Simulation summary

Q: What does r2SCAN+SOC give for the (001) surface of Sr2Au (space group Pnnm) (11.2 Å film)?
A: The work function is 2.7 eV.

Task: estimate the DFT-HSE06 result for a (110)-cut slab of PdAl (about 10 Å thick, with gallium in place of the outermost aluminum).
Answer: work function 4.7 eV

Task: estimate the r2SCAN+SOC result for the (110) facet of PtPd₈As₂ (space group C2/m) (film thickness 11.5 Å).
Answer: work function 4.7 eV

Q: What does HISS give for a (100)-cut slab of CaMgGa₂Al (about 11 Å thick, with indium in place of the outermost aluminum)?
A: The work function is 4.1 eV.

Task: estimate the DFT-PBEsol result for the (100) facet of WRuNi₂ (space group I4/mmm) (film thickness 3.6 Å).
Answer: work function 4.8 eV

Task: estimate the BEEF-vdW result for the (110) surface of Sc3Ni2Ga (space group P4/mmm) (6.7 Å film).
Answer: work function 3.8 eV

Q: What does DFT-r2SCAN give for the (100) facet of SrAg₅Se₄ (space group Immm) (film thickness 6.3 Å)?
A: The work function is 4.4 eV.

Task: estimate the r2SCAN+rVV10 result for the (101̄0) facet of ReB2-type ruthenium diboride (space group P6₃/mmc) (film thickness 7.5 Å).
Answer: work function 5.0 eV

Task: estimate the DFT-PBEsol result for a (101) film of BaMgAu (about 12 Å thick (on the ordered crystal's own axes), with Ge for the outermost Au).
Answer: work function 3.5 eV

Q: What does DFT-HSE06 give for a (001) film of Ti2Nb (about 13 Å thick, with Zr for the outermost Ti)?
A: The work function is 3.3 eV.

Q: What does DFT-HSE06 give for the (101̄0) facet of ordered ZrNi₂In₀.₅Ga₀.₅ (space group P3̄m1) (film thickness 7.2 Å)?
A: The work function is 3.8 eV.

Q: What does DFT-r2SCAN give for the (100) surface of Hf2TaSi2 (space group P4/mbm) (16.9 Å film)?
A: The work function is 4.0 eV.

Q: What does DFT-r2SCAN give for the (001) surface of Pd7Cu4In (space group P-1) (13.2 Å film)?
A: The work function is 4.9 eV.

Task: estimate the v2-sregTM result for the (110) facet of RuPt₅ (space group P4/mmm) (film thickness 7.7 Å).
Answer: work function 5.6 eV

Task: estimate the DFT-r2SCAN result for the (100) facet of Zr₃NbBi (space group C2/m) (film thickness 10.9 Å).
Answer: work function 3.6 eV

Q: What does DFT-r2SCAN give for the (001) facet of Si₃C (space group Cmcm) (film thickness 6.6 Å)?
A: The work function is 4.9 eV.